First-principles data

compound  space group  system  theory  remark  result
Nb₃B₂(111) [P4/mbm]/BaGeO₃(001) [P2₁2₁2₁] contact  -  -  r²SCAN+rVV10 with HSE06 band edges  this method failed a lab check: a barrier's change between two metals on one substrate  electron barrier 1.53 eV; hole barrier 3.98 eV
MgBr₂/In2Se3-oct van der Waals heterostructure  -  -  HSE06 with r²SCAN's spin-orbit shift  -  calculated lower sheet's gap 1.50 eV; calculated upper sheet's gap 5.90 eV
CdS(100) [F4̄3m] on Ba₂OTe(001) [P4/nmm]  -  -  r²SCAN+rVV10 with HSE06 band edges  -  valence offset (film less substrate) -0.430 eV; conduction offset (film less substrate) -0.736 eV
Cu3SnTe4  I-42m  (211) surface  r²SCAN+rVV10  -  surface energy 0.6 J/m2
Ni3FeSe4  P-3m1  -  r2SCAN  -  bulk modulus 93 GPa
Al(100) [Fm3̄m]/Ag₂SiO₃(001) [P2₁2₁2₁] contact  -  -  r²SCAN+rVV10 with HSE06 band edges  this method failed a lab check: a barrier's change between two metals on one substrate  electron barrier 0.158 eV; hole barrier 1.86 eV
orthorhombic nickel monogermanide  -  -  r2SCAN  -  formation energy -0.3 eV/atom
Fd-3m MgCu2(100) on P-43m Cu3TaSe4(100)  -  -  r²SCAN+rVV10 with HSE06 band edges  this method failed a lab check: a barrier's change between two metals on one substrate  electron barrier 0.743 eV; hole barrier 1.65 eV
MgB₂O₄ (magnesium metaborate)  Pbcn  -  r2SCAN  -  shear modulus 25 GPa; Young's modulus 67 GPa
Y₃MnC₃ (yttrium manganese carbide)  Cmcm  -  r2SCAN  -  work of adhesion to Al(111) by r2SCAN 1.59 J/m²; energy of the interface with Al(111) by r2SCAN 0.61 J/m²; wetting ratio with Al(111) by r2SCAN 0.843
film of Fe₃Si(111) [Fm3̄m] on Si₃N₄(0001) [P6₃/m], fit 2  -  -  r²SCAN+rVV10  -  shortest distance across 1.87 Å; interface dipole -1.09 eV
GaAs(110) [F4̄3m] on CdSnP₂(110) [I4̄2d]  -  -  r²SCAN+rVV10 with HSE06 band edges  -  valence offset (film less substrate) 0.350 eV; conduction offset (film less substrate) 0.457 eV
V₆Ga₂N (vanadium gallium nitride)  I4/mmm  -  r2SCAN  -  formation energy -0.5 eV/atom
TiAlN₂(001) [P4/mmm] [rock salt (100)]/YCuO₂(112̄2) [P6₃/mmc] contact, fit 3  -  -  r²SCAN+rVV10 with HSE06 band edges  this method failed a lab check: a barrier's change between two metals on one substrate  electron barrier 0.916 eV; hole barrier 3.01 eV
film of Bi₂Te₃(0001) [R3̄m] on RuSb₂(010) [Pnnm]  -  -  r²SCAN+rVV10  -  work of separation 0.301 J/m²; shortest distance across 3.10 Å; interface dipole -0.230 eV
Fm-3m Ag(100) on Cmcm InBr(010)  -  -  r²SCAN+rVV10  this method failed a lab check: work of separation  work of separation 0.761 J/m²
B27 hafnium monoboride  -  -  r²SCAN+rVV10  -  work of adhesion to MgO(001) by r2SCAN+rVV10 1.23 J/m²
R-3 CrGeTe3(0001) on Fd-3m Si(111)  -  -  r²SCAN+rVV10 with HSE06 band edges  -  valence offset (film less substrate) 0.109 eV
Cd₃Ti on ZrO₂  -  -  r2SCAN  a learned potential made the glass; this method failed a lab check: effective work function on HfO₂  effective work function 3.84 eV
film of LaPd₃(111) [Pm3̄m] on B₆P(0001) [R3̄m]  -  -  r²SCAN+rVV10  -  shortest distance across 2.33 Å; interface dipole -0.941 eV
film of Y₄C₅(010) [Pbam] on TiP₂S₆(110) [Fdd2]  -  -  r²SCAN+rVV10  this method failed a lab check: work of separation  work of separation 2.05 J/m²
F-43m ZnSe(110) on R3m BaTiO3(11-20)  -  -  r²SCAN+rVV10  -  work of separation 1.04 J/m²; shortest distance across 2.01 Å; interface dipole 1.86 eV
film of BaTiO₃(010) [Amm2] on CuGaSe₂(110) [I4̄2d]  -  -  r²SCAN+rVV10  -  work of separation 1.06 J/m²; shortest distance across 1.89 Å; interface dipole -1.48 eV
I4/mmm Ba4As2O(001) on R-3c NaNO3(10-14)  -  -  r²SCAN+rVV10 with HSE06 band edges  -  valence offset (film less substrate) 4.09 eV; conduction offset (film less substrate) 0.0948 eV
film of Rh(111) [Fm3̄m] on BaAgP(0001) [P6₃/mmc]  -  -  r²SCAN+rVV10  -  shortest distance across 2.96 Å; interface dipole 3.53 eV
film of Sb₂Te(0001) [P3̄m1] on ZrO₂(101) [P4₂/nmc]  -  -  r²SCAN+rVV10  this method failed a lab check: work of separation  work of separation 0.356 J/m²
film of BiNbO₄(100) [Pnna] on SnO₂(101) [P4₂/mnm], fit 2  -  -  r²SCAN+rVV10  -  work of separation 1.82 J/m²; shortest distance across 2.00 Å; interface dipole -0.328 eV
film of Al(111) [Fm3̄m] on MgCN₂(011̄2) [R3̄m]  -  -  r²SCAN+rVV10  -  shortest distance across 2.04 Å; interface dipole 0.596 eV
CF on SiH  -  -  r²SCAN+rVV10 with HSE06 band edges  -  electron barrier from the lower sheet into the upper -1.44 eV
film of BaTiO₃(010) [Amm2] on SnO₂(100) [P4₂/mnm]  -  -  r²SCAN+rVV10  -  work of separation 1.50 J/m²; shortest distance across 2.01 Å; interface dipole -1.80 eV
film of InOF(101) [Fddd] on SiB₃(010) [Imma]  -  -  r²SCAN+rVV10  -  work of separation 2.37 J/m²; shortest distance across 1.43 Å; interface dipole -0.629 eV
FeAl₆(001) [Cmcm]/InP(110) [F4̄3m] contact  -  -  r²SCAN+rVV10 with HSE06 band edges  this method failed a lab check: a barrier's change between two metals on one substrate  electron barrier 0.385 eV; hole barrier 0.997 eV